{"compound": "LiH3O2", "space_group": "C2/m, no. 12", "method": "HSE06+BSE", "lowest direct exciton binding energy [eV]": 1.385, "excitation energy of the lowest-lying bright excitonic state [eV]": 5.679, "RI at 589 nm (incl. excitons)": 1.619, "measured": "refractive index 1.46 (monoclinic, at 589 nm, least principal value, 298 K)"}
{"compound": "Mg4SiGeO8", "space_group": "P3m1, no. 156", "method": "HSE06+BSE", "lowest direct exciton binding energy [eV]": 0.790, "RI at 589 nm (incl. excitons)": 1.769}
{"compound": "HfO2", "space_group": "Pmn21, no. 31", "system": "(100) slab, 3.4 Å slab", "method": "HSE06+BSE", "lowest direct exciton binding energy [eV]": 1.982, "excitation energy of the lowest-lying bright excitonic state [eV]": 3.690}
{"compound": "MgPbBr4", "space_group": "P2/m, no. 10", "system": "two-dimensional (2D) nanosheet, 1 ML", "method": "HSE06+BSE", "lowest direct exciton binding energy [eV]": 1.577, "excitation energy of the lowest-lying bright excitonic state [eV]": 3.021}